Computed values

crystal & space group & system & functional & remark & result \\
\hline
Al$_{2}$O$_{3}$ on (0001)-oriented Al$_{0.25}$Ga$_{0.75}$N & - & Al atom (bonded to 4 O at 1.75 to 1.84 Å; 2.2 Å from the defect's centre; 4.1 Å into the amorphous Al2O3 from the interface at the Ga face (0001) of Al0.25Ga0.75N) at an O vacancy (charge +2; 3.6 Å into the amorphous Al2O3 from the interface at the Ga face (0001) of Al0.25Ga0.75N) in a stack & PBEsol ΔSCF on HSE06 geometries & atoms' shifts narrowly missed their lab check; one small model of the interface; the glass has partly ordered; includes a wider rearrangement of the stack; the frozen core made Al's shifts 12% off in test molecules & core-level Al 2p binding-energy shift (relative to the same atom without the defect) 1.23 eV; initial-state part of the Al 2p shift (relative to the same atom without the defect) 1.24 eV; final-state (screening) part of the Al 2p shift (relative to the same atom without the defect) -0.01 eV \\
TiN(001)/a-Al$_{2}$O$_{3}$/TiN(001) MIM structure with 5.2 added oxygen atoms per nm² & - & Al atom (bonded to 3 O at 1.75 to 1.86 Å and 1 N at 1.83 Å; bonded to the added N; 2.9 Å into the amorphous Al2O3 from the electrode's outer plane) at N on O's site (1.9 Å into the amorphous Al2O3 from the electrode's outer plane) in a stack & r2SCAN ΔSCF & atoms' shifts narrowly missed their lab check; one small model of the interface; the stack has a lower, rebuilt form; the shift's zero is unsure by a few tenths of an eV; the frozen core made Al's shifts 12% off in test molecules & core-level Al 2p binding-energy shift (relative to the mean line 3 to 5.5 Å from the metal in the amorphous Al2O3 without the defect) -0.83 eV \\
rhombohedral LaAlO$_{3}$ & R-3c, no. 167 & Mg$_{\mathrm{Al}}$–Vac$_{\mathrm{O}}$ center, charge +1, atom: Al with 5 O at 1.77 to 1.87 Å, 2.1 Å from the defect & HSE06 ΔSCF on r2SCAN geometries & such values missed their lab check, which had only other elements & core-level Al 2p binding-energy shift (relative to the perfect crystal) 0.28 eV \\
Al$_{2}$O$_{3}$/As-terminated In$_{0.5}$Ga$_{0.5}$As(001) & - & Al atom (bonded to 1 F at 1.71 Å and 4 O at 1.82 to 2.05 Å; bonded to the added F; 2.2 Å into the amorphous Al2O3 from the interface) at an As dangling bond (backed by one As, one Ga and one In) with added F (charge -1; spin moment 1 μB; 0.2 Å into the In0.5Ga0.5As from the interface) in a stack & PBEsol ΔSCF on HSE06 geometries & atoms' shifts narrowly missed their lab check; one small model of the interface; the alloy is an ordered stand-in; the mean of any spin-split line; the passivant doesn't stay bonded at the defect; the defect has rebonded away from its first site; the frozen core made Al's shifts 12% off in test molecules & core-level Al 2p binding-energy shift (relative to the same atom without the defect) -0.88 eV \\
amorphous Al2O3 on amorphous InGaZn4O7 & - & Al atom (bonded to 5 O at 1.76 to 1.90 Å; 4.6 Å from the defect's centre; 3.3 Å into the amorphous Al2O3 from the other interface) at an O vacancy with added H (charge +3; 3.7 Å into the amorphous Al2O3 from the interface) in a stack & HSE06 ΔSCF & atoms' shifts narrowly missed their lab check; one small model of the interface; includes a wider rearrangement of the stack; atoms move off their sites; the passivant doesn't stay bonded at the defect; a lower structure may be missing; the frozen core made Al's shifts 12% off in test molecules & core-level Al 2p binding-energy shift (relative to the same atom without the defect) 0.77 eV \\
4H-SiC & P6$_{3}$mc, no. 186 & Al$_{\mathrm{Si}}$–Cl$_{\mathrm{C}}$ center, 4H polytype, charge +2, on the Si site with 4 C at 1.88 to 1.89 Å and the C site with 4 Si at 1.89 Å, atom: Al with 3 C at 1.91 Å and 1 Cl at 2.38 Å, part of the defect & PBEsol ΔSCF on r2SCAN geometries & such values missed their lab check, which had only other elements & core-level Al 2p binding-energy shift (relative to Al on Si's site at charge -1) 1.88 eV \\
a-Al$_{2}$O$_{3}$/(-201) β-Ga$_{2}$O$_{3}$ heterostructure & - & Al atom (bonded to 4 O at 1.75 to 1.87 Å; 2.4 Å from the defect's centre; 0.1 Å into the amorphous Al2O3 from the interface) at an O vacancy with added H (charge +3; 1.6 Å into the amorphous Al2O3 from the interface) in a stack & r2SCAN ΔSCF on HSE06 geometries & atoms' shifts narrowly missed their lab check; one small model of the interface; the glass has partly ordered; includes a wider rearrangement of the stack; atoms move off their sites; the passivant doesn't stay bonded at the defect; the frozen core made Al's shifts 12% off in test molecules & core-level Al 2p binding-energy shift (relative to the same atom without the defect) 0.83 eV \\